DFT results

B3As2P [Cmc21] was studied in the study of doping limits (r2SCAN, against HSE06's band edges), where its p-type doping limit above the VBM equals -1.22 eV and its upper limit of the Fermi level under n-type doping, measured down from the CBM equals -0.06 eV.